{"compound": "SnHf₂Sb₃", "space_group": "P4̄m2, tetragonal", "method": "hybrid DFT (HSE06)", "theoretical bandgap energy [eV]": 0.00}
{"compound": "NaInH4", "space_group": "Cmcm", "method": "GAM", "remark": "doubtful: it relaxed to a cell whose proportions differ from the given one's by over 8%", "m_e* [m_e]": 0.88}